α-cristobalite SiO2(101) with 4.9 OCH3 per nm², etch step (*O)3Si(OCH3) + HCl(g) → (*O)3SiCl + CH3OH(g) (HCl replacing OCH3), 1.63 nm² cell; RPBE//r2SCAN+rVV10 (remark: not checked against measurements); E_ads = E(surface + reactant) − E(surface) − E(reactant): 0.07 eV; ΔE (separated reactants → separated products): 0.17 eV; rxn energy (sep. reactants → sep. products, best site found): 0.02 eV; reaction energy from separated reactants to adsorbed products: 0.30 eV; desorption energy of the gas-phase product: -0.13 eV